Simulation summary

| formula | system | method | remark | quadrupole coupling C_Q of ⁷¹Ga [MHz] | field-gradient asymmetry η |
|---|---|---|---|---|---|
| amorphous form of InGaZnO4 | Ga atom (bonded to 4 O at 1.82 to 2.05 Å), defect-free, melt-quenched sample 2 | r²SCAN | such values missed their lab check; a learned potential made the glass | 28.2 | 0.23 |